DFT results

Within transition-state theory on HSE06-D3(BJ)//r²SCAN+rVV10, the reaction [C2F3O2]* + Mo(CO)6 → [C2F3O2]Mo(CO)5* + CO at a full inhibitor layer of CF3COOH (bound by CF3COOH + NH2* → C2O2F3* + NH3; 3.4 per nm²), less one molecule per cell, on amorphous Si₃N₄, surface groups: 4.3 NH₂/nm² + 4.3 NH/nm² (1.16 nm² surface unit cell, gas-phase pressure of 10 Pa) (remark: not checked against measurements; its edge-sharing tetrahedra may be unusually reactive; one patch of a glass that a learned potential made; the slab has a lower form; with estimated vibrations) is found to have a log10(r_net / s⁻¹) per site at 150 °C, competing reactions neglected of -10.9, a log10(r_net / s⁻¹) per site at 250 °C, competing reactions neglected of -8.8 and a log10(r_net / s⁻¹) per site at 350 °C, competing reactions neglected of -7.3.
The reaction PhPO3H2 → C6H6O3P* + H* (by O-H scission, opening one of the surface's Si-O bonds; PhPO3H2 = phenylphosphonic acid) on methylated amorphous SiO₂ as a model for SiOCH, with 2.8 Si–CH₃ nm⁻² and 1.4 OH nm⁻² (1.45 nm² surface unit cell, gas-phase pressure of 10 Pa) was studied in transition-state theory on ωB97M-V//r²SCAN+rVV10 (remark: r2SCAN+rVV10 missed its lab check on sticking probabilities; a lower path may exist; one patch of a glass that a learned potential made; the product can fall back, so it assumes a further step that takes 1 s; the slab may have a lower form; with estimated vibrations), where its log10(r_net / s⁻¹) per site at 150 °C, competing reactions neglected equals -9.8, its log10(r_net / s⁻¹) per site at 250 °C, competing reactions neglected equals -9.7, its log10(r_net / s⁻¹) per site at 350 °C, competing reactions neglected equals -10.6 and its log10(r_net / s⁻¹) per site at 450 °C, competing reactions neglected equals -11.3.
The reaction Hf(NMe2)4 → HfC8H24N4(H)* (in which the surface's O-H bond parts, with what it took from the surface in brackets; Hf(NMe2)4 = tetrakis(dimethylamido)hafnium) at a full inhibitor layer of methanesulfonic acid (bound by MeSO3H + OH* → CH3SO3* + H2O; 4.2 per nm²), less one molecule per cell, on a-HfO₂ with an OH site density of 6.7 sites/nm² (1.19 nm² surface unit cell, gas-phase pressure of 10 Pa) was studied in transition-state theory on optB88-vdW//r²SCAN+rVV10 (remark: not checked against measurements; one patch of a glass that a learned potential made; the product can fall back, so it assumes a further step that takes 1 s; the reference layer relaxed to a lower form; with estimated vibrations), where its log10(r_net / s⁻¹) per site at 150 °C, competing reactions neglected equals -7.6, its log10(r_net / s⁻¹) per site at 250 °C, competing reactions neglected equals -10.1 and its log10(r_net / s⁻¹) per site at 350 °C, competing reactions neglected equals -11.8.
The reaction HfCp(NMe2)3 → Hf(C5H5)(NMe2)2* + NMe2* (HfCp(NMe2)3 = (cyclopentadienyl)tris(dimethylamido)hafnium) at a full inhibitor layer of butanethiol (bound by BuSH → C4H9S* + ½ H2; 5.7 per nm²) on bare ruthenium(0001) (1.57 nm² surface unit cell, gas-phase pressure of 10 Pa) was studied in transition-state theory on r²SCAN+rVV10 (remark: not checked against measurements; a surface atom is drawn up, over an unknown barrier; from a constrained structure, not a true saddle; the final products' energy is unknown; the inhibitors move aside, over an unknown barrier; with estimated vibrations), where its log10(r_net / s⁻¹) per site at 150 °C, competing reactions neglected equals -95.2, its log10(r_net / s⁻¹) per site at 250 °C, competing reactions neglected equals -78.3 and its log10(r_net / s⁻¹) per site at 350 °C, competing reactions neglected equals -66.8.
The reaction AlMe3 → AlMe2* + Me* (AlMe3 = trimethylaluminium) on bare molybdenum(110) (1.12 nm² surface unit cell, gas-phase pressure of 10 Pa) was studied in transition-state theory on optB88-vdW//r²SCAN+rVV10 (remark: r2SCAN+rVV10 missed its lab check on sticking probabilities; a lower path may exist; a lower, reacted state exists), where its log10(r_net / s⁻¹) per site at 150 °C, competing reactions neglected equals 4.5, its log10(r_net / s⁻¹) per site at 250 °C, competing reactions neglected equals 4.4, its log10(r_net / s⁻¹) per site at 350 °C, competing reactions neglected equals 3.7 and its log10(r_net / s⁻¹) per site at 450 °C, competing reactions neglected equals 1.4.
The reaction SiMe3(OMe) → C4H11OSi* + H* (by C-H scission; SiMe3(OMe) = methoxytrimethylsilane) on bare copper(111) (0.88 nm² surface unit cell, gas-phase pressure of 10 Pa) was studied in transition-state theory on optB88-vdW//r²SCAN+rVV10 (remark: r2SCAN+rVV10 missed its lab check on sticking probabilities; assumes that the H is carried off), where its log10(r_net / s⁻¹) per site at 150 °C, competing reactions neglected equals -9.4, its log10(r_net / s⁻¹) per site at 250 °C, competing reactions neglected equals -7.8, its log10(r_net / s⁻¹) per site at 350 °C, competing reactions neglected equals -6.6 and its log10(r_net / s⁻¹) per site at 450 °C, competing reactions neglected equals -5.8.
Within transition-state theory on optB88-vdW//r²SCAN+rVV10, the reaction [C2H3O2]* + Ru(chd)(CO)3 → [C2H3O2]Ru(chd)(CO)2* + CO (Ru(chd)(CO)3 = tricarbonyl(1,3-cyclohexadiene)ruthenium) at a full inhibitor layer of acetic acid (bound by AcOH → C2H3O2* + ½ H2; 5.6 per nm²), less one molecule per cell, on bare TiN(100) surface (1.78 nm² surface unit cell, gas-phase pressure of 10 Pa) (remark: not checked against measurements; from a constrained structure, not a true saddle; its electronic state is in doubt; the final products' energy is unknown; with estimated vibrations) is found to have a log10(r_net / s⁻¹) per site at 150 °C, competing reactions neglected of -27.7, a log10(r_net / s⁻¹) per site at 250 °C, competing reactions neglected of -21.9 and a log10(r_net / s⁻¹) per site at 350 °C, competing reactions neglected of -18.8.
Within transition-state theory on r²SCAN+rVV10, the reaction O-H* + HBpin → O-B(pin)* + H2 (HBpin = pinacolborane) on a-Al₂O₃ with an OH site density of 7.2 sites/nm² (1.11 nm² surface unit cell, gas-phase pressure of 10 Pa) (remark: this method missed its lab check on sticking probabilities; a higher saddle may lie on the way; includes a surface proton's move; one patch of a glass that a learned potential made; other bonds change too; the slab has a lower form) is found to have a log10(r_net / s⁻¹) per site at 150 °C, competing reactions neglected of 3.7, a log10(r_net / s⁻¹) per site at 250 °C, competing reactions neglected of 3.3, a log10(r_net / s⁻¹) per site at 350 °C, competing reactions neglected of 2.5 and a log10(r_net / s⁻¹) per site at 450 °C, competing reactions neglected of 2.0.
Within transition-state theory on rev-vdW-DF2//r²SCAN+rVV10, the reaction TaCl5 → TaCl5* (between the inhibitors) at a full inhibitor layer of (dimethylamino)trimethylsilane (bound by SiMe3(NMe2) → SiC5H14N* + ½ H2; 2.0 per nm²) on bare tungsten(110) (1.48 nm² surface unit cell, gas-phase pressure of 10 Pa) (remark: not checked against measurements; from a constrained structure, not a true saddle; the inhibitors move aside, over an unknown barrier; the top may be a constrained point on the way into the layer; with estimated vibrations) is found to have a log10(r_net / s⁻¹) per site at 250 °C, competing reactions neglected of -0.6, a log10(r_net / s⁻¹) per site at 400 °C, competing reactions neglected of -0.6 and a log10(r_net / s⁻¹) per site at 550 °C, competing reactions neglected of -0.6.
Within transition-state theory on optB88-vdW//r²SCAN+rVV10, the reaction MoO2Br2 → MoOBr2* + O* on bare cobalt(0001) (0.84 nm² surface unit cell, gas-phase pressure of 10 Pa) (remark: r2SCAN+rVV10 missed its lab check on sticking probabilities; from a constrained structure, not a true saddle; the adsorbed molecule has a nearly broken bond; the product can fall back, so it assumes a further step that takes 1 s; with estimated vibrations) is found to have a log10(r_net / s⁻¹) per site at 150 °C, competing reactions neglected of -6.1, a log10(r_net / s⁻¹) per site at 250 °C, competing reactions neglected of -5.0, a log10(r_net / s⁻¹) per site at 350 °C, competing reactions neglected of -4.2 and a log10(r_net / s⁻¹) per site at 450 °C, competing reactions neglected of -3.7.